{"compound": "tetragonal Y4ZnS3", "space_group": "I4/mmm", "method": "r2SCAN meta-GGA", "ħω_p [eV]": 2.48, "root-mean-square Fermi velocity [×10⁵ m/s]": 4.17, "product of electrical resistivity ρ and carrier mean free path λ [×10⁻¹⁶ Ω m²]": 36.6, "ωp,min [eV]": 2.33, "maximum plasma frequency [eV]": 2.75, "ρ0λ along the best axis [×10⁻¹⁶ Ω m²]": 28.4}
{"compound": "tetragonal LaScSi", "space_group": "P4/nmm", "method": "r2SCAN meta-GGA", "ħω_p [eV]": 2.33, "root-mean-square Fermi velocity [×10⁵ m/s]": 2.98, "product of electrical resistivity ρ and carrier mean free path λ [×10⁻¹⁶ Ω m²]": 30.1, "ωp,min [eV]": 2.30, "maximum plasma frequency [eV]": 2.39, "ρ0λ along the best axis [×10⁻¹⁶ Ω m²]": 27.7}
{"compound": "tetragonal LaPd2Sb2", "space_group": "P4/nmm", "method": "r2SCAN meta-GGA", "ħω_p [eV]": 3.83, "root-mean-square Fermi velocity [×10⁵ m/s]": 6.26, "product of electrical resistivity ρ and carrier mean free path λ [×10⁻¹⁶ Ω m²]": 22.0, "ωp,min [eV]": 3.00, "maximum plasma frequency [eV]": 4.18, "ρ0λ along the best axis [×10⁻¹⁶ Ω m²]": 18.3}
{"compound": "monoclinic ZnGa4Al", "space_group": "C2/c", "method": "r2SCAN meta-GGA", "ħω_p [eV]": 7.70, "root-mean-square Fermi velocity [×10⁵ m/s]": 10.6, "product of electrical resistivity ρ and carrier mean free path λ [×10⁻¹⁶ Ω m²]": 9.55, "ωp,min [eV]": 6.76, "maximum plasma frequency [eV]": 8.71, "ρ0λ along the best axis [×10⁻¹⁶ Ω m²]": 7.82}
{"compound": "monoclinic Au4ZnIn", "space_group": "P21/m", "method": "r2SCAN meta-GGA", "ħω_p [eV]": 6.73, "root-mean-square Fermi velocity [×10⁵ m/s]": 10.0, "product of electrical resistivity ρ and carrier mean free path λ [×10⁻¹⁶ Ω m²]": 11.6, "ωp,min [eV]": 6.49, "maximum plasma frequency [eV]": 7.19, "ρ0λ along the best axis [×10⁻¹⁶ Ω m²]": 10.6}
{"compound": "tetragonal NiAl5", "space_group": "P4/mmm", "method": "r2SCAN meta-GGA", "ħω_p [eV]": 7.39, "root-mean-square Fermi velocity [×10⁵ m/s]": 9.42, "product of electrical resistivity ρ and carrier mean free path λ [×10⁻¹⁶ Ω m²]": 9.04, "ωp,min [eV]": 5.76, "maximum plasma frequency [eV]": 8.08, "ρ0λ along the best axis [×10⁻¹⁶ Ω m²]": 7.87}
{"compound": "Rb2UTe4", "space_group": "I4/mmm", "method": "r2SCAN+rVV10", "ħω_p [eV]": 0.54, "root-mean-square Fermi velocity [×10⁵ m/s]": 1.46, "product of electrical resistivity ρ and carrier mean free path λ [×10⁻¹⁶ Ω m²]": 354, "ωp,min [eV]": 0.21, "maximum plasma frequency [eV]": 0.65, "ρ0λ along the best axis [×10⁻¹⁶ Ω m²]": 250}
{"compound": "tetragonal Pd7As2Te", "space_group": "I4/mmm", "method": "r2SCAN meta-GGA", "ħω_p [eV]": 4.03, "root-mean-square Fermi velocity [×10⁵ m/s]": 4.73, "product of electrical resistivity ρ and carrier mean free path λ [×10⁻¹⁶ Ω m²]": 15.5, "ωp,min [eV]": 1.78, "maximum plasma frequency [eV]": 4.77, "ρ0λ along the best axis [×10⁻¹⁶ Ω m²]": 11.1}
{"compound": "tetragonal Ce5Mg41", "space_group": "I4/m", "method": "r2SCAN meta-GGA", "ħω_p [eV]": 1.85, "root-mean-square Fermi velocity [×10⁵ m/s]": 2.91, "product of electrical resistivity ρ and carrier mean free path λ [×10⁻¹⁶ Ω m²]": 46.3, "ωp,min [eV]": 1.83, "maximum plasma frequency [eV]": 1.86, "ρ0λ along the best axis [×10⁻¹⁶ Ω m²]": 45.7}
{"compound": "orthorhombic Nb4FeC2", "space_group": "Cmcm", "method": "r2SCAN meta-GGA", "ħω_p [eV]": 2.89, "root-mean-square Fermi velocity [×10⁵ m/s]": 3.17, "product of electrical resistivity ρ and carrier mean free path λ [×10⁻¹⁶ Ω m²]": 20.6, "ωp,min [eV]": 2.53, "maximum plasma frequency [eV]": 3.24, "ρ0λ along the best axis [×10⁻¹⁶ Ω m²]": 16.6}
{"compound": "hexagonal La3Mg2Pd3", "space_group": "P63/mcm", "method": "r2SCAN meta-GGA", "ħω_p [eV]": 2.47, "root-mean-square Fermi velocity [×10⁵ m/s]": 2.78, "product of electrical resistivity ρ and carrier mean free path λ [×10⁻¹⁶ Ω m²]": 24.5, "ωp,min [eV]": 2.46, "maximum plasma frequency [eV]": 2.49, "ρ0λ along the best axis [×10⁻¹⁶ Ω m²]": 23.9}
{"compound": "CrZn12", "space_group": "I4/mmm", "method": "r2SCAN meta-GGA", "ħω_p [eV]": 5.53, "root-mean-square Fermi velocity [×10⁵ m/s]": 8.98, "product of electrical resistivity ρ and carrier mean free path λ [×10⁻¹⁶ Ω m²]": 15.4, "ωp,min [eV]": 5.02, "maximum plasma frequency [eV]": 6.44, "ρ0λ along the best axis [×10⁻¹⁶ Ω m²]": 12.1}
{"compound": "orthorhombic Mg3Pt5", "space_group": "Cmmm", "method": "r2SCAN meta-GGA", "ħω_p [eV]": 4.97, "root-mean-square Fermi velocity [×10⁵ m/s]": 5.43, "product of electrical resistivity ρ and carrier mean free path λ [×10⁻¹⁶ Ω m²]": 11.8, "ωp,min [eV]": 4.61, "maximum plasma frequency [eV]": 5.36, "ρ0λ along the best axis [×10⁻¹⁶ Ω m²]": 9.90}
{"compound": "orthorhombic VMoAs2", "space_group": "Pmc21", "method": "r2SCAN meta-GGA", "ħω_p [eV]": 1.08, "root-mean-square Fermi velocity [×10⁵ m/s]": 1.48, "product of electrical resistivity ρ and carrier mean free path λ [×10⁻¹⁶ Ω m²]": 66.8, "ωp,min [eV]": 0.86, "maximum plasma frequency [eV]": 1.21, "ρ0λ along the best axis [×10⁻¹⁶ Ω m²]": 56.3}
{"compound": "La5YIn3", "space_group": "P63/mcm", "method": "r2SCAN meta-GGA", "ħω_p [eV]": 1.95, "root-mean-square Fermi velocity [×10⁵ m/s]": 2.16, "product of electrical resistivity ρ and carrier mean free path λ [×10⁻¹⁶ Ω m²]": 31.6, "ωp,min [eV]": 1.74, "maximum plasma frequency [eV]": 2.31, "ρ0λ along the best axis [×10⁻¹⁶ Ω m²]": 21.7}
{"compound": "ErZn2", "space_group": "Imma", "method": "r2SCAN meta-GGA", "ħω_p [eV]": 4.36, "root-mean-square Fermi velocity [×10⁵ m/s]": 5.45, "product of electrical resistivity ρ and carrier mean free path λ [×10⁻¹⁶ Ω m²]": 14.9, "ωp,min [eV]": 3.75, "maximum plasma frequency [eV]": 5.03, "ρ0λ along the best axis [×10⁻¹⁶ Ω m²]": 12.5}